Compound, Symmetry, Case, Functional, Remark, Result
purple plague (AuAl2), No. 225, gold self-interstitial (Au_{i}), DFT-PBEsol, not checked against measurements, effective E_f of the defect in stoichiometric material at 300 °C 1.25 eV
metathesis reaction TaI5 + AlH3 → TaHI4 + AlH2I in the gas phase, -, -, transition-state theory with Eckart tunneling on PBE0-D3(BJ)//ωB97X-D3(BJ), "not checked against measurements; in ωB97M-V at 300 °C it's limited by collisions, so only an upper bound; overstated, as the saddle lies below the reactants", log10 k_HPL at 100 °C (k in cm³/molecule/s) -9.4; log10 k_HPL at 200 °C (k in cm³/molecule/s) -9.3; log10 k_HPL at 300 °C (k in cm³/molecule/s) -9.3; log10 k_HPL at 400 °C (k in cm³/molecule/s) -9.3
2H-tungsten diselenide, -, "phosphorus-chlorine pair (P_{Se}–Cl_{Se}), 2H polytype, at the measured lattice, charge 0, atom: P with 3 W at 2.43 Å, part of the defect", HSE06 ΔSCF on r2SCAN geometries, "such values missed their lab check, which had only other elements", P 2p core-level shift with respect to P_Se in the -1 charge state 0.49 eV
P adlayer on the Mo(110) surface, -, simulation cell of 1.12 nm² in the surface plane, rev-vdW-DF2, -, work function Φ at 0.9 nm⁻² 4.95 eV; layer-averaged Bader charge of the adsorbates at a surface density of 0.9 nm⁻² -0.74 e; work function Φ at 2.7 nm⁻² 5.16 eV; layer-averaged Bader charge of the adsorbates at a surface density of 2.7 nm⁻² -0.72 e; work function Φ at 5.3 nm⁻² 5.52 eV; layer-averaged Bader charge of the adsorbates at a surface density of 5.3 nm⁻² -0.61 e